Sc4S3 in No. 65 by r²SCAN => interband ε2 (0.5 eV) 50, interband ε2 (0.75 eV) 40, interband ε2 (1 eV) 34, interband ε2 (1.25 eV) 26, interband ε2 (1.5 eV) 18, interband ε2 (2 eV) 13
C8H16Br4S2Te in No. 14 by r2SCAN+rVV10 => nearest neighbours (C–H) 1.09 Å, nearest neighbours (C–S) 1.83 Å, nearest neighbours (Te–Br) 2.70 Å
CrW2Nb in No. 216 by r²SCAN => states at the Fermi level 0.53 per eV per atom
Sc4O in No. 64 by r²SCAN => plasma frequency 2.17 eV, rms Fermi velocity 2.10 ×10⁵ m/s, resistivity times mean free path 23.4 ×10⁻¹⁶ Ω m², lowest plasma frequency 1.74 eV, highest plasma frequency 2.51 eV, resistivity times mean free path along best axis 16.6 ×10⁻¹⁶ Ω m²
FrKNaBi in P-3m1 by HSE => theoretical band gap 0.34 eV
Pa2SrSe6 in No. 162 by r2SCAN+rVV10 shifted to the HSE06 gap => theoretical onset above band gap 0.14 eV, onset of direct absorption at 10 per μm 2.64 eV, direct absorption at 589 nm 0.00 per μm, efficiency of an ideal solar cell 0.5 μm thick by direct absorption 11.7 %
SnK2Si6O15 in No. 2 by r²SCAN => electron density of states mass 0.54 m_e, effective density of conduction states at 300 K 9.9e+18 per cm³, distance to the next conduction band 1.95 eV, hole mass 5.0 m_e, hole density of states mass 6.0 m_e, effective density of valence states at 300 K 3.7e+20 per cm³
Ir3Sr2 in No. 64 by r²SCAN => states at the Fermi level 0.55 per eV per atom